tetragonal Hg2SnSiP4 (No. 82) by DFT (PBEsol) -> shear modulus (Hill average) 35.51 GPa, Young's modulus (Hill average) 91.90 GPa, elastic constant C11 106.8 GPa, elastic constant C12 57.01 GPa, elastic constant C13 59.97 GPa
cubic KBi2 (No. 227) by MACE-MPA-0 (machine-learned potential) -> shear modulus (Hill average) 8.27 GPa, Young's modulus (Hill average) 22.41 GPa, elastic constant C11 35.95 GPa, elastic constant C12 20.68 GPa, elastic constant C44 8.72 GPa, Poisson's ratio (Hill average) 0.355
trigonal ZrSn2S6 (No. 163) by PET-OMat-S+D3(BJ) (machine-learned potential) -> shear modulus (Hill average) 22.11 GPa, Young's modulus (Hill average) 55.88 GPa, highest zone-centre vibration of the computed cell 347.5 cm⁻¹, energy relative to the P-31m order with 67% unlike pairs -1.547 meV/atom, Poisson's ratio (Hill average) 0.264
CoNi2Sn3 (P-3m1), on the lattice of CoNi2Al3 by PET-OMat-S (machine-learned potential) -> shear modulus (Hill average) 91.01 GPa, Young's modulus (Hill average) 256.0 GPa, elastic constant C11 599.8 GPa, elastic constant C12 398.7 GPa, elastic constant C13 371.3 GPa, elastic constant C33 623.1 GPa
tetragonal Pt4AuNi5 (No. 123) by PET-OMat-S (machine-learned potential) -> shear modulus (Hill average) 74.19 GPa, Young's modulus (Hill average) 198.2 GPa, elastic constant C11 316.7 GPa, elastic constant C12 142.0 GPa, elastic constant C13 166.8 GPa, elastic constant C33 235.8 GPa
MgZr2Pt9 (P4/mmm) by SevenNet-l3i5 (machine-learned potential) -> shear modulus (Hill average) 67.56 GPa, Young's modulus (Hill average) 182.5 GPa, elastic constant C11 277.8 GPa, elastic constant C12 167.6 GPa, elastic constant C13 167.2 GPa, elastic constant C33 277.2 GPa
cubic Ba4Pt (No. 221) by MACE-MPA-0 (machine-learned potential) -> shear modulus (Hill average) 9.07 GPa, Young's modulus (Hill average) 23.33 GPa, elastic constant C11 35.04 GPa, elastic constant C12 9.75 GPa, elastic constant C44 7.24 GPa, Poisson's ratio (Hill average) 0.286
BeMg2SSe2 (Imm2) by PET-OMAD-S (machine-learned potential) -> shear modulus (Hill average) 20.54 GPa, Young's modulus (Hill average) 55.10 GPa, Poisson's ratio (Hill average) 0.341, longitudinal speed of sound in a polycrystal 5.184 km/s, transverse speed of sound in a polycrystal 2.544 km/s, elastic Debye temperature 305.4 K
hexagonal Hf6Bi2As (No. 189), lattice fixed to that of Hf6Sb2As by PET-OMat-S (machine-learned potential) -> shear modulus (Hill average) 37.41 GPa, Young's modulus (Hill average) 102.4 GPa, elastic constant C11 175.7 GPa, elastic constant C12 109.9 GPa, elastic constant C13 117.5 GPa, elastic constant C33 135.6 GPa
monoclinic AgCd2GaTe4 (No. 6) by DFT (PBEsol) -> shear modulus (Hill average) 13.08 GPa, Young's modulus (Hill average) 35.63 GPa, Poisson's ratio (Hill average) 0.362, longitudinal speed of sound in a polycrystal 3.206 km/s, transverse speed of sound in a polycrystal 1.489 km/s, elastic Debye temperature 157.1 K
orthorhombic RuCoNiSi6 (No. 44) by MACE-MPA-0 (machine-learned potential) -> shear modulus (Hill average) 31.41 GPa, Young's modulus (Hill average) 88.78 GPa, Poisson's ratio (Hill average) 0.413, longitudinal speed of sound in a polycrystal 6.416 km/s, transverse speed of sound in a polycrystal 2.470 km/s, elastic Debye temperature 347.0 K
Ta3TiC2Ge2 (P3m1) by PET-MAD-S 1.6 (machine-learned potential) -> shear modulus (Hill average) 82.78 GPa, Young's modulus (Hill average) 215.0 GPa, elastic constant C11 258.4 GPa, elastic constant C12 108.8 GPa, elastic constant C13 158.7 GPa, elastic constant C33 238.7 GPa